Ga5FeSc3 in Amm2 / r2SCAN+SOC / magneto-crystalline anisotropy energy density K_MCA: 0.12 MJ/m³ / MCA energy: 0.11 meV per magnetic atom
TaMn3Ni12 in P4/mmm / r2SCAN+SOC / magneto-crystalline anisotropy energy density K_MCA: -0.053 MJ/m³ / MCA energy: -0.0060 meV per magnetic atom